Compound  System  Theory  Remark  Mean optical permittivity
polar orthorhombic (Pca21) ZrO2 with Ti on 18.8% of the cation sites  stress-free, one quasi-random Zr26Ti6O64 cell  LDA  not checked against measurements  5.91
Ta,N-codoped monoclinic HfO2 (P21/c) with Ta on 3.12% of cation sites and N on 1.56% of anion sites  stress-free, one quasi-random Hf31TaO63N cell  HSE06  not checked against measurements  4.34
Si-doped tetragonal Hf0.5Zr0.5O2 (P42/nmc) with 6.25% of the cation sites substituted  clamped to the polar phase's (111) plane at +3% biaxial strain, in its own lowest orientation, one quasi-random Hf15Zr15Si2O64 cell  r²SCAN+rVV10  not checked against measurements; the tetragonal cell is distorted, and is tetragonal only on average  4.75
12.5% Ce-substituted polar orthorhombic HfO2 (space group Pca21), clustered dopant configuration  stress-free, Hf28Ce4O64 cell  HSE06  not checked against measurements  4.57
silicon-doped tetragonal Hf0.5Zr0.5O2 (P42/nmc) with 6.25% of cation sites taken by Si and 1.56% of O sites empty without charge compensation  stress-free, one quasi-random Hf15Zr15Si2O63 cell  HSE06  not checked against measurements; the tetragonal cell is distorted, and is tetragonal only on average; the cell is held, and may deform if free  4.64
tetragonal P42/nmc HfO2 with Al substituting 6.25% of the cation sites and F substituting 3.12% of the anion sites  stress-free, one quasi-random Hf30Al2O62F2 cell  HSE06  not checked against measurements; the tetragonal cell is distorted, and is tetragonal only on average; the cell is held, and may deform if free  4.29
tetragonal (P42/nmc) Hf0.5Zr0.5O2 with Y on 12.5% of the cation sites and Ta on 12.5% of the cation sites  stress-free, one quasi-random Hf12Zr12Y4Ta4O64 cell  r²SCAN+rVV10  not checked against measurements  4.88
monoclinic HfO2 of space group P21/c doped with Y (3.12% of cation sites) and Gd (3.12% of cation sites), compensated by vacancies on 1.56% of O sites  stress-free, one quasi-random Hf30YGdO63 cell  HSE06  not checked against measurements  4.22
O-deficient t-HfO2 (P42/nmc) with 3.12% of O sites vacant and uncompensated  clamped to the polar phase's (111) plane at +2% biaxial strain, in its own lowest orientation, Hf32O62 cell  LDA  not checked against measurements; the tetragonal cell is distorted, and is tetragonal only on average  5.60
polar orthorhombic (Pca21) ZrO2 with Y on 6.25% of the cation sites, Ga on 6.25% of the cation sites and compensating vacancies on 3.12% of the O sites  stress-free, one quasi-random Zr28Y2Ga2O62 cell  r²SCAN+rVV10  not checked against measurements  4.89
polar orthorhombic (Pca21) HfO2 with Er on 18.8% of the cation sites and compensating vacancies on 4.69% of the O sites  stress-free, one quasi-random Hf26Er6O61 cell  HSE06  not checked against measurements; the polar phase is strongly distorted  4.26
molybdenum-doped tetragonal HfO2 (P42/nmc), 12.5% of cation sites occupied by Mo, with compensating vacancies on 6.25% of cation sites  stress-free, one quasi-random Hf26Mo4O64 cell  r2SCAN  not checked against measurements; the tetragonal cell is distorted, and is tetragonal only on average  4.90